Calculated properties

According to r²SCAN, Zn2Si5O12 (P212121) has a calculated band-gap energy of 4.45 eV.
According to HSE06, Pb3Sb4O9 (R3) has a calculated band-gap energy of 3.48 eV.
At the r²SCAN level, Co2Ni13 (P-1) shows a calculated band-gap energy of 0.00 eV.
At the r²SCAN level, HfO2 (Pmn21) shows a calculated band-gap energy of 4.34 eV. Measurements on HfO2 (phase not stated) find a band gap of 6.0 eV (gate oxide).
At the HSE06 level, Ti2Nb3Co4CuGe5 (Pnma) shows a calculated band-gap energy of 0.00 eV.
At the HSE06 level, NaGa3N3H (P3m1) shows a calculated band-gap energy of 2.36 eV.
At the GGA-PBEsol level, Sc4MgHfOs4 (P4/m) shows a calculated band-gap energy of 0.00 eV.
At the HSE06+D3 level, InGeSe (P-3m1) shows a calculated band-gap energy of 0.00 eV.
According to DD-RSH-CAM with spin-orbit coupling, BiAuO3 (Pbcm) has a calculated band-gap energy of 2.32 eV.
At the HSE06 level, TiPtPb (F-43m) shows a calculated band-gap energy of 1.10 eV.
At the HSE06 level, Ag2CdSnSe4 (Pc) shows a calculated band-gap energy of 0.99 eV.
According to r²SCAN, CoMn3N4 (Cmmm) has a calculated band-gap energy of 0.00 eV.
At the HSE06 level, CsYTe2 (R-3m) shows a calculated band-gap energy of 2.03 eV.
According to r²SCAN, NaTiO2 (P63/mmc) has a calculated band-gap energy of 0.00 eV.
At the an optimally tuned hybrid with spin-orbit coupling level, Al4SbAs3 (Pmn21) shows a calculated band-gap energy of 2.10 eV.
According to DD-RSH-CAM with spin-orbit coupling, Be4TeSe3 (I-42m) has a calculated band-gap energy of 3.26 eV.
At the r²SCAN level, In2TiSe5 (C2/m) shows a calculated band-gap energy of 0.69 eV.
According to HSE06, PdPtS2 (Pmmm) has a calculated band-gap energy of 0.99 eV.
According to DD-r2SCANH, NaPS2 (Cc) has a calculated band-gap energy of 3.05 eV.
At the HSE06 level, BaPbV2O7 (Cc) shows a calculated band-gap energy of 4.30 eV.
According to HSE06, TaOBr2 (C2/m) has a calculated band-gap energy of 1.79 eV.
At the HSE06 level, δ-WO3 shows a calculated band-gap energy of 2.99 eV. As measured, it has a band gap of 2.6 eV (δ (triclinic), before transition to ε phase near -40 C).
At the r2SCAN+rVV10 level, TlBiSe2 (P63/mmc) shows a calculated band-gap energy of 0.54 eV.
At the r2SCAN+rVV10 level, VSi2N4 (P63/mmc) shows a calculated band-gap energy of 0.38 eV.
At the r2SCAN+U level, CsCuO (P21/c) shows a calculated band-gap energy of 2.27 eV.
According to HSE06, TaPtAl (F-43m) has a calculated band-gap energy of 1.20 eV.
At the HSE06 level, GaP2 (Cmc21) shows a calculated band-gap energy of 0.98 eV.
At the HSE06 level, NaOCN (R3m) shows a calculated band-gap energy of 5.92 eV.
According to r2SCAN+rVV10, Hg2W3MoSe6S2 (P-3m1) has a calculated band-gap energy of 0.54 eV.
According to HSE06, InSb2S4Cl (C2/m) has a calculated band-gap energy of 1.99 eV.
At the HSE06 level, BeB2O4 (Pc) shows a calculated band-gap energy of 10.38 eV.
According to r²SCAN, NbNiGe (Pnma) (ISPIN = 1) has a calculated band-gap energy of 0.00 eV.